Task: estimate the B3LYP-D4/C-PCM result for the Ta-O bond cleavage of cluster TaO(OH)₂-OTaO(OH)₂ (modelling Ta₂O₅) by aqueous oxalic acid (3 added explicit waters, c(etchant) = 1 mol/L, via initial addition of the new group to the metal) (remark: this method missed its lab check; the metal has fewer neighbors than in many solids, so may react far more easily than its film; the metal may hold too few waters; ωB97M-V's barriers on metals are below measured ones; forms with a further bridge, which can be much lower, were left out).
Answer: ΔG(lower → upper point) at T = 25 °C using the barrier-determining pair from ωB97M-V 63.8 kJ/mol

Q: What does B3LYP-D4/C-PCM give for N(CH₃)₄⁺-assisted Si–N cleavage by aqueous OH⁻ in the Si(CH₃)(NH₂)₂-NHSiH₃ model of SiCN (3 more waters included explicitly, 1 mol dm⁻³ etchant with its components already associated, proceeds associatively) (remark: this method missed its lab check; ωB97M-V's Si-N barriers are far below those from measured etch rates)?
A: The ΔG(lower → upper point) at T = 25 °C using the barrier-determining pair from ωB97M-V is 77.3 kJ/mol.

Q: What does B3LYP-D4/C-PCM give for Si–Si oxidation by ClO⁻(aq) in silicon modeled as the Si(SiH₃)(OH)₂-SiH₃ cluster (single-step oxidation in 1 M etchant, 3 extra water molecules treated explicitly) (remark: this method missed its lab check; only the oxidant's O transfer was searched, and its Cl transfer may be much faster)?
A: The ΔG(lower → upper point) at T = 25 °C using the barrier-determining pair from ωB97M-V is 47.3 kJ/mol.

Task: estimate the B3LYP-D4/C-PCM result for H₂O₂-mediated Sc-N cleavage of cluster ScF₂(H₂O)-NHSc(OH)₂(H₂O) (modelling ScN) in aqueous solution, O-O bond kept (3 added explicit waters, c(etchant) = 1 mol/L, via initial addition of the new group to the metal) (remark: this method missed its lab check; the metal has fewer neighbors than in many solids, so may react far more easily than its film; the metal may hold too few waters; ωB97M-V's barriers on metals are below measured ones; forms with a further bridge, which can be much lower, were left out).
Answer: ΔG(lower → upper point) at T = 25 °C using the barrier-determining pair from ωB97M-V 45.2 kJ/mol

Task: estimate the B3LYP-D4/C-PCM result for Si–Ge oxidation by H₂SO₅(aq) in SiGe modeled as the SiH(OH)₂-GeH₃ cluster (1 mol dm⁻³ preassociated etchant, 3 further water molecules treated explicitly, oxidation in more than one elementary step) (remark: this method missed its lab check; ωB97M-V's barriers for Ge and SiGe are far above those from measured etch rates).
Answer: ΔG(lower → upper point) at T = 25 °C using the barrier-determining pair from ωB97M-V 52.0 kJ/mol

Q: What does B3LYP-D4/C-PCM give for Ge–Te oxidation by Br₂(aq) in GeTe modeled as the GeH₂(OH)-TeGeH₃ cluster (extra explicit H2O: 3, etchant: 1 mol/L, reaction type: multistep oxidation) (remark: this method missed its lab check)?
A: The ΔG(lower → upper point) at T = 25 °C using the barrier-determining pair from ωB97M-V is 31.9 kJ/mol.

Task: estimate the B3LYP-D4/C-PCM result for the cleavage of the Zr–O bond by aqueous OH⁻ in the Zr(OH)F₂-OZr(OH)₃ cluster model of ZrO₂ (hydrolysis reaction, 3 additional explicit waters, etchant concentration 1 mol/L) (remark: this method missed its lab check; the metal has fewer neighbors than in many solids, so may react far more easily than its film; the metal may hold too few waters; ωB97M-V's barriers on metals are below measured ones; forms with a further bridge, which can be much lower, were left out).
Answer: ΔG(lower → upper point) at T = 25 °C using the barrier-determining pair from ωB97M-V 60.0 kJ/mol

Task: estimate the B3LYP-D4/C-PCM result for the reaction Si(OH)₃-Si(SiH₃)₃ + HF (Si-Si cleavage, aqueous, Si cluster model) (with 3 extra explicit water molecules and 1 M etchant, via an associative route) (remark: this method missed its lab check).
Answer: ΔG(lower → upper point) at T = 25 °C using the barrier-determining pair from ωB97M-V 74.5 kJ/mol

Q: What does B3LYP-D4/C-PCM give for water attack on the SiN_x model cluster Si(NH₂)₃-NH₂ in the aqueous phase with rupture of the Si–N bond (associative reaction in pure water with 4 more waters included explicitly) (remark: this method missed its lab check; ωB97M-V's Si-N barriers are far below those from measured etch rates)?
A: The ΔG(lower → upper point) at T = 25 °C using the barrier-determining pair from ωB97M-V is 73.1 kJ/mol.

Q: What does B3LYP-D4/C-PCM give for Cd–S bond cleavage in Cd(OH)(H₂O)₂-SH (a cluster model of CdS) by HBr in aqueous solution (1 M pre-complexed etchant, +3 explicit H2O, new metal-ligand bond forms first) (remark: this method missed its lab check; the metal has fewer neighbors than in many solids, so may react far more easily than its film; the metal may hold too few waters; ωB97M-V's barriers on metals are below measured ones)?
A: The ΔG(lower → upper point) at T = 25 °C using the barrier-determining pair from ωB97M-V is 63.3 kJ/mol.

Task: estimate the B3LYP-D4/C-PCM result for the aqueous cleavage of the Si-Si bond of Si(OH)3-SiF3 (a cluster model of silicon) by water (3 further explicit waters, in pure water, associative path) (remark: this method missed its lab check).
Answer: ΔG(lower → upper point) at T = 25 °C using the barrier-determining pair from ωB97M-V 53.8 kJ/mol

Q: What does B3LYP-D4/C-PCM give for In–O bond cleavage in In(OH)₂(H₂O)-OIn(OH)₂(H₂O) (a cluster model of In₂O₃) by HCl in aqueous solution (1 M pre-complexed etchant, +3 explicit H2O, new metal-ligand bond forms first) (remark: this method missed its lab check; the metal has fewer neighbors than in many solids, so may react far more easily than its film; the metal may hold too few waters; ωB97M-V's barriers on metals are below measured ones; forms with a further bridge, which can be much lower, were left out)?
A: The ΔG(lower → upper point) at T = 25 °C using the barrier-determining pair from ωB97M-V is 27.9 kJ/mol.

Q: What does B3LYP-D4/C-PCM give for Ge–O scission by HF₂⁻(aq) in the Ge(OH)₃-OSiH₃ cluster representing the oxide of SiGe (no additional explicit H2O molecules, 1 mol/L etchant, associative route) (remark: this method missed its lab check; with so few waters the barrier may be far off)?
A: The ΔG(lower → upper point) at T = 25 °C using the barrier-determining pair from ωB97M-V is 25.3 kJ/mol.

Q: What does B3LYP-D4/C-PCM give for the aqueous oxidation of the Si-Ge bond of Si(GeH3)(OH)F-GeH3 (a cluster model of SiGe) by peracetic acid (3 further explicit waters, etchant at 1 mol/L, multistep oxidation) (remark: this method missed its lab check; ωB97M-V's barriers for Ge and SiGe are far above those from measured etch rates)?
A: The ΔG(lower → upper point) at T = 25 °C using the barrier-determining pair from ωB97M-V is 46.5 kJ/mol.

Task: estimate the B3LYP-D4/C-PCM result for the aqueous cleavage of the Ge-O bond of Ge(GeH3)2(OH)-OGeH3 (a cluster model of germanium's native oxide) by water (extra explicit H2O: 3, medium: pure water, mechanism: direct with no adduct) (remark: this method missed its lab check).
Answer: ΔG(lower → upper point) at T = 25 °C using the barrier-determining pair from ωB97M-V 87.7 kJ/mol

Task: estimate the B3LYP-D4/C-PCM result for the aqueous-phase hydrolysis of the Cd-Te linkage by H₃O⁺ in the Cd(OH)(H₂O)₂-TeH cluster representing CdTe (hydrolysis reaction, 3 additional explicit waters, etchant concentration 1 mol/L) (remark: this method missed its lab check; the metal has fewer neighbors than in many solids, so may react far more easily than its film; the metal may hold too few waters; ωB97M-V's barriers on metals are below measured ones).
Answer: ΔG(lower → upper point) at T = 25 °C using the barrier-determining pair from ωB97M-V 69.0 kJ/mol

Task: estimate the B3LYP-D4/C-PCM result for Sc–N bond cleavage in ScF₂(H₂O)-NHSc(OH)₂(H₂O) (a cluster model of ScN) by HF in aqueous solution (3 added explicit waters, c(etchant) = 1 mol/L, via initial addition of the new group to the metal) (remark: this method missed its lab check; the metal has fewer neighbors than in many solids, so may react far more easily than its film; the metal may hold too few waters; ωB97M-V's barriers on metals are below measured ones; forms with a further bridge, which can be much lower, were left out).
Answer: ΔG(lower → upper point) at T = 25 °C using the barrier-determining pair from ωB97M-V 49.6 kJ/mol

Task: estimate the B3LYP-D4/C-PCM result for Si-N bond breaking by 2 HF (aqueous, Si3N4 cluster model Si(NHSiH₃)F₂-NHSiH₃) (3 more waters included explicitly, 1 mol dm⁻³ etchant with its components already associated, proceeds associatively) (remark: this method missed its lab check; ωB97M-V's Si-N barriers are far below those from measured etch rates).
Answer: ΔG(lower → upper point) at T = 25 °C using the barrier-determining pair from ωB97M-V 47.8 kJ/mol

Q: What does B3LYP-D4/C-PCM give for H₂O₂-mediated Al-N cleavage of cluster AlCl₂(H₂O)-NHAl(OH)₂(H₂O) (modelling AlN) in aqueous solution, O-O bond kept (3 added explicit waters, c(etchant) = 1 mol/L, via initial addition of the new group to the metal) (remark: this method missed its lab check; the metal has fewer neighbors than in many solids, so may react far more easily than its film; the metal may hold too few waters; ωB97M-V's barriers on metals are below measured ones; forms with a further bridge, which can be much lower, were left out)?
A: The ΔG(lower → upper point) at T = 25 °C using the barrier-determining pair from ωB97M-V is 71.4 kJ/mol.

Q: What does B3LYP-D4/C-PCM give for aqueous-phase Si–N bond scission in the SiCN cluster model Si(CH₃)(NH₂)₂-NHSiH₃ by HO₂⁻ without O–O cleavage in the anion (with 3 extra explicit water molecules and 1 M etchant, via an associative route) (remark: this method missed its lab check; ωB97M-V's Si-N barriers are far below those from measured etch rates)?
A: The ΔG(lower → upper point) at T = 25 °C using the barrier-determining pair from ωB97M-V is 78.1 kJ/mol.

Q: What does B3LYP-D4/C-PCM give for the aqueous cleavage of the In-O bond of In(OH)2(H2O)-OZn(OH)(H2O)2 (a cluster model of an oxide of In, Ga, Zn or Sn, such as IGZO or ITO) by acid hydrolysis with H3O⁺ (hydrolysis reaction, 3 additional explicit waters, etchant concentration 1 mol/L) (remark: this method missed its lab check; the metal has fewer neighbors than in many solids, so may react far more easily than its film; the metal may hold too few waters; ωB97M-V's barriers on metals are below measured ones; forms with a further bridge, which can be much lower, were left out)?
A: The ΔG(lower → upper point) at T = 25 °C using the barrier-determining pair from ωB97M-V is 33.8 kJ/mol.

Q: What does B3LYP-D4/C-PCM give for the aqueous cleavage of the In-O bond of In(OH)2(H2O)-OGa(OH)2(H2O) (a cluster model of an oxide of In, Ga, Zn or Sn, such as IGZO or ITO) by H2O2 (keeping its O-O bond) (3 added explicit waters, c(etchant) = 1 mol/L, via initial addition of the new group to the metal) (remark: this method missed its lab check; the metal has fewer neighbors than in many solids, so may react far more easily than its film; the metal may hold too few waters; ωB97M-V's barriers on metals are below measured ones; forms with a further bridge, which can be much lower, were left out)?
A: The ΔG(lower → upper point) at T = 25 °C using the barrier-determining pair from ωB97M-V is 42.1 kJ/mol.

Task: estimate the B3LYP-D4/C-PCM result for HF-mediated scission of the B–N bond in B(NH₂)₂–NHB(NH₂)₂ in water (boron nitride cluster model) (with 3 extra explicit water molecules and 1 M etchant, via an associative route) (remark: this method missed its lab check; probably overstates the barrier, as another protonated group would leave first).
Answer: ΔG(lower → upper point) at T = 25 °C using the barrier-determining pair from ωB97M-V 31.9 kJ/mol

Task: estimate the B3LYP-D4/C-PCM result for the NH₃-aided aqueous reaction of water with the SiGe model cluster SiH(GeH₃)₂-GeH₃ that breaks the Si–Ge bond (extra explicit H2O: 3, etchant: 1 mol/L, pathway: direct, no adduct) (remark: this method missed its lab check; ωB97M-V's barriers for Ge and SiGe are far above those from measured etch rates).
Answer: ΔG(lower → upper point) at T = 25 °C using the barrier-determining pair from ωB97M-V 95.8 kJ/mol

Q: What does B3LYP-D4/C-PCM give for Ge-H bond cleavage in GeH₂(SiH₃)-H, a SiGe cluster model, by aqueous HF with H₃O⁺ (3 more waters included explicitly, 1 mol dm⁻³ etchant with its components already associated, proceeds directly with no adduct) (remark: this method missed its lab check; ωB97M-V's barriers for Ge and SiGe are far above those from measured etch rates)?
A: The ΔG(lower → upper point) at T = 25 °C using the barrier-determining pair from ωB97M-V is 132.3 kJ/mol.

Q: What does B3LYP-D4/C-PCM give for Si–Si oxidation by HO₂⁻(aq) in silicon modeled as the SiH₂(SiH₃)-SiH₃ cluster (extra explicit H2O: 6, etchant: 1 mol/L, reaction type: multistep oxidation) (remark: this method missed its lab check)?
A: The ΔG(lower → upper point) at T = 25 °C using the barrier-determining pair from ωB97M-V is 63.6 kJ/mol.

Task: estimate the B3LYP-D4/C-PCM result for Si–Ge oxidation by H₂O₂(aq) in SiGe modeled as the Si(GeH₃)(OH)₂-GeH₃ cluster (extra explicit H2O: 6, etchant: 1 mol/L, reaction type: multistep oxidation) (remark: this method missed its lab check; ωB97M-V's barriers for Ge and SiGe are far above those from measured etch rates).
Answer: ΔG(lower → upper point) at T = 25 °C using the barrier-determining pair from ωB97M-V 71.6 kJ/mol

Task: estimate the B3LYP-D4/C-PCM result for the wet chemical oxidation of the Si-Si bond of SiHF₂-SiH₃ (Si cluster model) with aqueous H₂SO₅ (1 mol dm⁻³ preassociated etchant, 3 further water molecules treated explicitly, oxidation in more than one elementary step) (remark: this method missed its lab check).
Answer: ΔG(lower → upper point) at T = 25 °C using the barrier-determining pair from ωB97M-V 55.9 kJ/mol

Task: estimate the B3LYP-D4/C-PCM result for the aqueous cleavage of the In-As bond of In(OH)2(H2O)-AsH2 (a cluster model of InAs) by water (1 further explicit water, in pure water, hydrolysis) (remark: this method missed its lab check; the metal has fewer neighbors than in many solids, so may react far more easily than its film; the metal may hold too few waters; ωB97M-V's barriers on metals are below measured ones).
Answer: ΔG(lower → upper point) at T = 25 °C using the barrier-determining pair from ωB97M-V 93.9 kJ/mol

Task: estimate the B3LYP-D4/C-PCM result for Si–Ge bond cleavage in Si(GeH₃)(OH)₂-GeH₃ (a cluster model of SiGe) by HF in aqueous solution (1 extra explicit H2O, 1 M etchant, associative mechanism) (remark: this method missed its lab check; ωB97M-V's barriers for Ge and SiGe are far above those from measured etch rates).
Answer: ΔG(lower → upper point) at T = 25 °C using the barrier-determining pair from ωB97M-V 88.3 kJ/mol

Task: estimate the B3LYP-D4/C-PCM result for Ge–O bond cleavage in Ge(OH)₃-OGe(OH)₃ (a cluster model of GeO₂) by H₃PO₄ in aqueous solution (with 6 extra explicit water molecules and 1 M etchant, via an associative route) (remark: this method missed its lab check; B3LYP-D4 and ωB97M-V disagree, so the saddle may be misplaced).
Answer: ΔG(lower → upper point) at T = 25 °C using the barrier-determining pair from ωB97M-V 7.5 kJ/mol

Task: estimate the B3LYP-D4/C-PCM result for the cleavage of the Si–O bond by aqueous HF₂⁻ in the Si(OH)₂F-OSi(OH)₃ cluster model of SiO₂ (with 4 extra explicit water molecules and 1 M etchant, via an associative route) (remark: this method missed its lab check; the vibrations don't confirm a saddle).
Answer: ΔG(lower → upper point) at T = 25 °C using the barrier-determining pair from ωB97M-V 55.5 kJ/mol